First-principles data

## CdNa2STe (P3m1, No. 156), mercury substitutional on cadmium (Hg_Cd), 1/9 substitution
HSE results
substitution energy E_sub: 0.73 eV